{"formula": "substitutionally N-doped HfS2 (P-3m1, 1.04% of S sites, 3.1×10²⁰ cm⁻³)", "case": "bulk layered crystal, periodic array of neutral dopants, at the undoped r2SCAN+rVV10 lattice, no spin-orbit coupling", "xc": "LAK on r2SCAN+rVV10 geometries", "remark": "the same calculation in HSE06 missed its lab check", "calculated Eg(charged) − Eg(neutral) for the undoped host with as many holes in jellium [eV]": 0.011, "optical effective mass m*_opt of the dopant-free host with as many holes and a uniform neutralizing background [mₑ]": 0.838, "unscreened plasma energy of the pristine host with as many holes and a uniform compensating background charge [eV]": 0.715}
{"formula": "wurtzite-structure CdSe (P6₃mc) with an I concentration of 1.1×10²¹ cm⁻³, i.e. 6.25% of the Se replaced", "case": "periodic array of neutral dopants, at the undoped r2SCAN+rVV10 lattice, no spin-orbit coupling", "xc": "HSE06 on r2SCAN geometries", "remark": "this method missed its lab check", "calculated carrier-induced bandgap shift at matched electron density (undoped host, uniform neutralising background) [eV]": -0.128, "shift of the absorption edge to higher energy in the dopant-free host with the same number of extra electrons in jellium [eV]": 1.534, "electron effective mass from the plasma frequency (undoped host in jellium, same n) [mₑ]": 0.433, "unscreened plasma energy ħω_p of the undoped host at the same electron density in jellium [eV]": 1.87}
{"formula": "GaN (P63mc) with Cl on 1.39% of the N sites (6.1×10²⁰ cm⁻³)", "case": "periodic array of neutral dopants, at the undoped r2SCAN lattice, no spin-orbit coupling", "xc": "DFT (r2SCAN)", "remark": "the same calculation in HSE06 missed its lab check", "calculated carrier-induced bandgap shift at matched electron density (undoped host, uniform neutralising background) [eV]": -0.023, "shift of the absorption edge to higher energy in the dopant-free host with the same number of extra electrons in jellium [eV]": 1.509, "electron effective mass from the plasma frequency (undoped host in jellium, same n) [mₑ]": 0.462, "unscreened plasma energy ħω_p of the undoped host at the same electron density in jellium [eV]": 1.91}